* KFeIrF7 (space group Imma): a test of r²SCAN's magnetic order (no splitting calculated) mean altermagnetic splitting in HSE06 0.000 eV
* Na5InO4 (space group Pmmn): DFT (r2SCAN) volume 15.2 Å³ per atom
* Na2CdSe2 (space group Iba2): hybrid DFT (HSE06) formation energy -1.00 eV per atom
* Zr4P3 (space group R-3m): r²SCAN+rVV10 volume 19.5 Å³ per atom
* Ba3In2Sn2 (space group Immm): DFT (r2SCAN) volume 38.5 Å³ per atom
* K2SnAs2 (space group Ibam): DD-RSH-CAM with spin-orbit coupling calculated excess of the least direct gap over the band gap by DD-RSH-CAM 0.10 eV
* α-PdBi2 (space group C2/m): DFT (r2SCAN) density 11.31 g/cm³, cohesive energy 3.08 eV/atom, states at Fermi level 0.363 per eV per atom; vs expt.: density = 11.5 g/cm³ (froodite, synthetic, measured)
* Cs2(OH)Cl (space group P21/m): r²SCAN+rVV10 density 3.87 g/cm³, energy above competing phases 22 meV/atom, cohesive energy 3.40 eV/atom
* Ca2BN2I (space group C2/m): DFT (r2SCAN) formation energy -1.48 eV per atom
* ReRhSi (space group Pnma): DFT (r2SCAN) volume 13.4 Å³ per atom
* BiScSe3 (space group Pnma): r²SCAN+rVV10 volume 26.5 Å³ per atom
* TaReSi (space group Ima2): DFT-PBE shear modulus 111 GPa, Young's modulus 291 GPa